First-principles data

PBEsol run on Zr3SiC in Pm-3m finished: volume = 17 Å3/atom
PET-OMat-S (machine-learned potential) run on monoclinic Ag2CdSnSTe3 in Cm finished: volume = 32 Å3/atom